DFT results

| formula | space group | case | functional | density of states within about 0.4 eV of the Fermi level [states/eV per atom] | spin polarisation near the Fermi level [%] | net spin moment of the cell [μB] | largest spin moment on one atom [μB] |
|---|---|---|---|---|---|---|---|
| YPt3Ni2 | No. 191 | iron-for-nickel substitution (Fe_Ni), substitution level 1/12 | OFR2 | 0.877 | -3.36 | 3.346 | 2.994 |